Simulation summary

Task: estimate the HSE06 result for SnSb4Te7 [P-3m1, no. 164].
Answer: computed least direct gap 0.42 eV and computed band gap with spin-orbit coupling 0.00 eV